Calculated properties

Task: estimate the DD-RSH-CAM result for Be on Al's site in GaAlSb2 (P-4m2) (an ordered alloy) (remark: this method missed its lab check).
Answer: most positive thermodynamically stable charge state 0.00 e and lowest stable net charge -1 e

Task: estimate the HSE06 hybrid DFT result for the Na_Mg-Li_Mg associate in rock-salt magnesium oxide (charge-state-specific ground-state geometry) (remark: the supercell may bias an open shell's anisotropy; not checked against measurements).
Answer: hydrostatic strain-induced shift in formation energy for charge state q = 0 at ΔV/V = -1.5% 97 meV, hydrostatic strain-induced shift in formation energy for charge state q = 0 at ΔV/V = +1.5% -102 meV, ΔEf at -2% biaxial strain in the (001) plane, lowest-energy defect orientation, q = 0 160 meV, ΔEf at +2% biaxial strain in the (001) plane, lowest-energy defect orientation, q = 0 -202 meV, formation energy at -1% strain under [110] uniaxial stress relative to the unstrained crystal, charge state 0, energetically most favourable orientation -1 meV and formation energy at +1% strain under [110] uniaxial stress relative to the unstrained crystal, charge state 0, energetically most favourable orientation -93 meV

Q: What does binary-encounter-Bethe (BEB) theory on G0W0 levels//ωB97X-D3(BJ) give for gaseous GeCl3(OSiMe3) (name: trichloro(trimethylsiloxy)germane) (remark: not checked against measurements)?
A: The peak position of the electron-impact ionization cross section is 72 eV.

Q: What does LAK on r2SCAN geometries give for an O atom (bonded to 3 In; 3.09 Å from the defect) at an O vacancy holding one H (charge -1; as H on metal; the missing O was bonded to 3 In and 1 Zn; nearest metals In at 1.7 Å, Zn at 1.7 Å, In at 2.1 Å, In at 2.5 Å and Ga at 3.6 Å) in amorphous InGaZnO4 (remark: such values missed their lab check; a learned potential made the glass; it may ionize in a larger cell; metals trap two of the electrons, and in HSE06 such forms are almost never as stable as charge +1)?
A: The ¹⁷O quadrupolar coupling constant C_Q is 4.45 MHz.

Q: What does ωB97X-D3(BJ) give for the gas-phase proton-transfer reaction RuCl4 + N2H4 → Ru(NH2NH)Cl3 + HCl?
A: The separation between the H and N atoms of the second reactant's reacting bond is 1.02 Å and the Mayer bond order of the reacting H-N bond in the second reactant is 0.99.

Task: estimate the DFT (PBEsol) result for tetragonal Pt2Si (diplatinum silicide) (I4/mmm) (under [001] uniaxial tensile stress) (remark: not checked against measurements; in r2SCAN an instability sets in before the peak).
Answer: critical engineering strain εc at peak tensile stress 42.5 %

Q: What does r2SCAN+rVV10 give for pseudomorphic 2 ML Ag/Pt(111) (remark: the slab's magnetism may be an artefact; the added element's arrangement is assumed)?
A: The E_vac − EF is 4.7 eV.

Task: estimate the r2SCAN meta-GGA result for the Be_i-Sc_Ga associate in wurtzite gallium nitride (charge +2, Cs symmetry, atom: the defect's Be, with 3 N and 5 Ga as neighbours).
Answer: largest wavenumber from the one-atom partial Hessian (rest of the lattice frozen) 803 cm^-1, ν̃_E (intermediate-stiffness axis, all other atoms fixed) 721 cm^-1 and lowest vibrational wavenumber from the single-atom partial Hessian (all other atoms frozen) 507 cm^-1

Q: What does r2SCAN meta-GGA give for an O atom (bonded to 4 In; 3.85 Å from the defect) at interstitial H (charge +1; as a hydroxyl; nearest metals Ga at 2.4 Å, In at 2.6 Å, Ga at 2.8 Å, Ga at 2.9 Å and In at 3.0 Å) in amorphous ternary oxide containing indium and gallium in a mole ratio of 2 to 1 (remark: such values missed their lab check; a learned potential made the glass; the sign means little, as η is near 1)?
A: The ¹⁷O quadrupolar coupling constant C_Q is 1.60 MHz and the asymmetry ηQ of the quadrupole coupling tensor is 1.

As measured, Pd2Si (P-62m) has a = 6.48, c = 3.42 Å (C22).
Task: estimate the r2SCAN meta-GGA result for hexagonal Pd2Si (palladium silicide) (P-62m).
Answer: a 6.468 Å and length of lattice vector c 3.505 Å

Task: estimate the r2SCAN with half a core hole result for an O atom (neighbours Ga at 1.89 Å (which has 5 O), Zn at 1.90 Å (4 O), Zn at 1.91 Å (5 O); 3.95 Å from the defect) at an O vacancy (charge 0; the missing O was bonded to 1 In and 3 Zn; nearest metals Zn at 1.5 Å, In at 1.9 Å, Zn at 2.3 Å, Zn at 2.5 Å and Zn at 3.7 Å) in amorphous In-Ga-Zn oxide (In:Ga:Zn = 2:1:2) (1 eV broadening, energy scale calibrated to ZnO's measured peak) (remark: such values missed their lab check; a learned potential made the glass).
Answer: O K-edge NEXAFS peak position (5th of 5) 546.4 eV

Task: estimate the RPBE//rev-vdW-DF2 result for dissociation of adsorbed SiH2I2 into SiH2I* and I* on Si-terminated Mo3Si(110) bearing 3.7 PF3 per nm² (slab area 1.35 × 10⁻¹⁴ cm² per cell) (remark: the layer rearranges into a higher form than its reference, and a lower one may exist; only an estimate, as no saddle converged; the reactant is unbound in this method, so this means little).
Answer: activation barrier relative to the adsorbed reactant 0.07 eV

Task: estimate the PBEsol (partly with r2SCAN force constants) + T-matrix result for the point defect Mn_i in 4H-silicon carbide (4H, q = +1) (remark: not checked against measurements; the defect's scattering is probably a little low; a charged defect's resonance can depend on the cell's size).
Answer: lowest resonant phonon-scattering frequency, sharp or broad, from the scattering phase shifts 9.3 THz

Task: estimate the HSE06 on r2SCAN geometries result for 4H-SiC:Cd (P63mc, [Cd] = 3.0×10²¹ cm⁻³, 6.25% of Si sites) (ordered array of neutral impurities on hexagonal (h) sites, 4 nearest-neighbor C, pure host's r2SCAN lattice, local symmetry 3m, spin-orbit coupling neglected) (remark: not checked against measurements; another form is close in energy, and other methods may prefer it; the valence band edge is ill-defined).
Answer: calculated band-centre energy of the second-lowest majority-spin gap-state band, referenced to the VBM 0.93 eV, calculated onset of the second-lowest majority-spin impurity band in the band gap above the VBM 0.30 eV, calculated E_top − E_VBM of the second-lowest majority-spin impurity band in the gap 1.31 eV, filled fraction of the second-lowest in-gap impurity band (majority spin) 22 %, Cd site projection of the second-lowest spin-majority in-gap defect band 21 % and projected weight on the cadmium dopant's neighbours of the second-lowest majority-spin impurity band in the band gap 56 %

Q: What does LAK on r2SCAN geometries give for InP (F-43m) with Hg on 6.25% of the In sites (1.2×10²¹ cm⁻³) (periodic array of neutral dopants, at the undoped r2SCAN+rVV10 lattice, no spin-orbit coupling) (remark: not checked against measurements)?
A: The EV − EF (undoped host with the same number of holes in jellium) is 0.256 eV.

Q: What does ωB97M-V/C-PCM//B3LYP-D4 give for the aqueous cleavage of the Si-N bond of Si(OH)3-NHSi(NH2)3 (a cluster model of silicon nitride) by water (helped by H3PO4) (3 further explicit waters, etchant at 1 mol/L, associative path) (remark: this method missed its lab check; ωB97M-V's Si-N barriers are far below those from measured etch rates)?
A: The free energy of activation ΔG_act (25 °C, max. rise from reactants or any prior minimum) is 68.8 kJ/mol and the log10 of the per-bond transition state theory rate in s⁻¹ at 25 °C in 1 M etchant is 0.7.

Task: estimate the r2SCAN meta-GGA result for an O atom (bonded to 3 In and 1 Ga; to 2 In and 1 Ga without the defect; 3.64 Å from the defect) at an O vacancy with one H 3.6 Å away (charge -1; as H on metal; the missing O was bonded to 1 In, 2 Ga and 1 Zn; the metals nearest to the vacant site are Ga at 1.3 Å, In at 1.7 Å, Zn at 2.7 Å, Ga at 3.1 Å and Zn at 3.3 Å) in amorphous oxide with a metal composition of In:Ga:Zn = 2:1:3 (remark: such values missed their lab check; a learned potential made the glass; metals trap two of the electrons, and in HSE06 such forms are almost never as stable as charge +1).
Answer: ¹⁷O quadrupolar coupling constant C_Q -2.52 MHz and asymmetry ηQ of the quadrupole coupling tensor 0.79

Q: What does HSE06+rVV10 on r2SCAN+rVV10 geometries give for one Sr atom on free-standing monolayer 1H-MoSe2 with one Mo vacancy (where it lands, in a periodic sheet of 80 atoms)?
A: The highest occupied eigenvalue aligned to the electrostatic vacuum potential on the atom's side is -4.56 eV and the E_LUMO vs. vacuum level on the side with the atom is -3.77 eV.

Q: What does HISS give for a Se vacancy with added F near the interface of h-BN on monolayer WSe2 (distance to interface 1 = 1.6 Å, in 1L-WSe2) (remark: one site in one model; shallow levels aren't counted; includes a wider rearrangement of the stack)?
A: The thermodynamically stable charge state for a Fermi energy at the VBM of single-layer WSe2 is 1 e and the q_stable (EF = E_CBM of monolayer WSe2) is -1 e.

Task: estimate the r2SCAN+rVV10//rev-vdW-DF2 result for HCHO adsorbed on Ru(0001) in the presence of 1.3 preadsorbed ethylbenzene molecules per nm² (1.59 nm² cell, PhEt: ethylbenzene) (remark: the same calculation in rev-vdW-DF2 missed its lab check on clean surfaces).
Answer: adsorption energy (negative values indicate binding) -1.77 eV

Task: estimate the PBEsol on r2SCAN geometries result for amorphous Ru50Ti50 with one added Au atom (inserted into the largest voids, then relaxed, average over sites) (remark: not checked against measurements; a learned potential made the glass; other atoms move most in some hops).
Answer: E_sol(TS) of the lowest-barrier hop, ref. bulk Au 1.18 eV

Task: estimate the binary-encounter-Bethe (BEB) theory on G0W0 levels//ωB97X-D3(BJ) result for gaseous Si(SiMe3)F2 (name: difluoro(trimethylsilyl)silicon) (remark: not checked against measurements).
Answer: electron-impact TICS at 70 eV 17.6 Å², electron-impact TICS at 100 eV 17.3 Å², electron-impact TICS at 200 eV 13.9 Å², electron-impact TICS at 500 eV 8.28 Å² and electron-impact TICS at 1000 eV 5.04 Å²

Task: estimate the r2SCAN meta-GGA result for an O atom (bonded to 3 Ga; 3.07 Å from the defect) at an O vacancy holding one H (charge -1; as H on metal; the missing O was bonded to 1 In and 2 Ga; nearest metals In at 1.8 Å, Ga at 2.0 Å, Ga at 2.2 Å, Ga at 3.3 Å and Ga at 3.5 Å) in amorphous In-Ga oxide (In:Ga = 1:5) (remark: such values missed their lab check; a learned potential made the glass; metals trap two of the electrons, and in HSE06 such forms are almost never as stable as charge +1).
Answer: ¹⁷O quadrupolar coupling constant C_Q 5.08 MHz and asymmetry ηQ of the quadrupole coupling tensor 0.31

Q: What does a mean-field microkinetic model on rev-vdW-DF2 (worse than guessing on published processes) give for a three-pulse ALD cycle of NiCp(NO) then O2 then H2 depositing Ni thermally on Ni(111) (doses: 10 Pa for 2 s then 100 Pa for 10 s then 100 Pa for 10 s, with 5 s purges) (remark: this model missed its lab check; may miss an oxide, with no Hubbard U; the model has no sink for the precursor's carbon, so any that stays limits growth; self-limited growth)?
A: The net Ni growth per cycle at 200 °C is 0.79 atoms/nm², the net Ni growth per cycle at 300 °C is 3.8 atoms/nm² and the net Ni growth per cycle at 400 °C is 4.0 atoms/nm².